Sr2CaSbBO3 [P63/mmc, no. 194] | r2SCAN | bulk elastic modulus: 59 GPa
rock-salt PbTe [Fm-3m] | r²SCAN+rVV10 | bulk elastic modulus: 45 GPa [observed: bulk modulus 41.1 GPa (303 K)]